Formula, Space group, Case, Method, Strain energy Es [meV/atom], Average in-plane stress (tensile positive) [GPa]
YSc3O8 (yttrium scandium oxide), #8, (010) in-plane biaxial strain of -1.6%, SevenNet-l3i5 (machine-learned potential), 4.132, -3.566